DFT results

## HfWN$_{2}$ (P-6m2), neutral V$_{W}$, 36 atoms per supercell, pure elements as reference
GGA-PBE results
E$_{form}$: 2.02 eV

## SrMg$_{2}$As$_{2}$ (P-3m1), neutral V$_{As}$, -3% biaxial epitaxial strain on (0001) (ordered-phase indexing), 30-atom simulation cell, elemental phases as reference
GGA-PBE results
E$_{form}$: 3.54 eV

## PbGe (F-43m), neutral Pb vacancy, 32-atom cell, Pb-rich
PET-OMat-S (machine-learned potential) results
E$_{form}$: 0.57 eV

## SnSiGe$_{2}$ (Pmn2$_{1}$), neutral Ge$_{i}$, 32 atoms per supercell, pure elements as reference
GGA-PBEsol results
E$_{form}$: 2.90 eV

## HfZrO$_{4}$ (Cmmm), neutral V$_{O}$ (next to 2 Hf and 1 Zr), 24 atoms per supercell, pure elements as reference
MACE-MPA-0+D3(BJ) (machine-learned potential) results
E$_{form}$: 6.33 eV

## Ga$_{3}$Al$_{5}$As$_{8}$ (P3m1), neutral Ga$_{Al}$ (site 5 of 5), 48 atoms per supercell, pure elements as reference
SevenNet-0 (machine-learned potential) results
E$_{form}$: 0.26 eV

## B2 RuSi, neutral C$_{i}$, Si-rich environment, 32 atoms per supercell
WC results
remark: doubtful: it includes the strain energy of another functional's geometry
E$_{form}$: 3.97 eV

## PdAu (R-3m), neutral O$_{i}$, biaxially strained by +0.8% in the (0001) plane ({111} in cubic notation), cell of 32 atoms, gold-rich conditions
WC results
remark: doubtful: it includes the strain energy of another functional's geometry
E$_{form}$: 1.01 eV

## GaAl$_{3}$As$_{4}$ (Amm2), neutral Ga$_{i}$, 64 atoms per supercell, pure elements as reference
MACE-MPA-0 (machine-learned potential) results
E$_{form}$: 1.86 eV

## Ge3Si5 (P3m1), neutral Ge vacancy (site 1 of 3), 32-atom cell, Ge-rich
vdW-DF-cx results
remark: doubtful: it includes the strain energy of another functional's geometry
E$_{form}$: 3.01 eV

## InGaS$_{2}$ (R3m), neutral V$_{Ga}$, 28 atoms per supercell, pure elements as reference
DFT-LDA results
remark: doubtful: it includes the strain energy of another functional's geometry
E$_{form}$: 2.43 eV

## GaAlO$_{3}$ (R-3), neutral O$_{i}$, 40 atoms per supercell, pure elements as reference
DFT-LDA results
remark: doubtful: it includes the strain energy of another functional's geometry
E$_{form}$: 2.72 eV

## Ga$_{4}$Se$_{3}$S (P3m1), neutral H$_{i}$, 32-atom supercell at +2% equibiaxial strain parallel to (0001), pure elements as reservoirs
RPBE+D3 results
remark: doubtful: it includes the strain energy of another functional's geometry
E$_{form}$: 1.48 eV

## 15R-ZnS (R3m), neutral V$_{Zn}$ (site 5 of 5), S-rich environment, 40 atoms per supercell
PET-MAD-S 1.6 (machine-learned potential) results
E$_{form}$: 2.64 eV

## KIn$_{2}$Ga$_{2}$ (I4/mmm), neutral Ga$_{In}$, 25 atoms per supercell, pure elements as reference
GGA-PBE results
remark: doubtful: it includes the strain energy of another functional's geometry
E$_{form}$: -0.09 eV

## calcite-type ZnCO$_{3}$, neutral V$_{Zn}$, 40 atoms per supercell, pure elements as reference
GGA-PBEsol results
E$_{form}$: 5.39 eV

## SnSSe (P3m1), neutral V$_{Se}$ (site 2 of 2), 24 atoms per supercell, pure elements as reference
revPBE+D3(BJ) results
remark: doubtful: it includes the strain energy of another functional's geometry
E$_{form}$: 1.54 eV

## SiO2 (Fddd), neutral O vacancy (site 2 of 2), 36-atom cell, Si-rich
r²SCAN results
remark: doubtful: it includes the strain energy of another functional's geometry
E$_{form}$: 1.41 eV

## ScInGaN$_{3}$ (Imm2), neutral V$_{Ga}$, biaxially strained by -2.4% in the (001) plane (tetragonal {001}), cell of 30 atoms, relative to the elemental phases
GGA-PBEsol results
E$_{form}$: 7.47 eV

## In$_{3}$GaP$_{2}$As$_{2}$ (P3m1), neutral V$_{In}$ (next to 4 P), 32 atoms per supercell, pure elements as reference
SevenNet-l3i5 (machine-learned potential) results
E$_{form}$: 2.90 eV

## KBiS$_{2}$ (R-3m), neutral V$_{S}$, 28 atoms per supercell, pure elements as reference
r2SCAN+rVV10 results
remark: doubtful: it includes the strain energy of another functional's geometry
E$_{form}$: 2.65 eV

## Ga$_{3}$PO$_{7}$ (R3m), neutral O$_{i}$, 33 atoms per supercell, pure elements as reference
r²SCAN results
E$_{form}$: 2.32 eV

## WMo$_{3}$Se$_{6}$Te$_{2}$ (P3m1), neutral W$_{Mo}$ (site 1 of 3), 36 atoms per supercell, pure elements as reference
rVV10 results
remark: doubtful: it includes the strain energy of another functional's geometry
E$_{form}$: 0.52 eV

## CdZn$_{3}$S$_{2}$Se$_{2}$ (P3m1), neutral V$_{Cd}$, 32 atoms per supercell, pure elements as reference
GGA-PBE results
E$_{form}$: 3.45 eV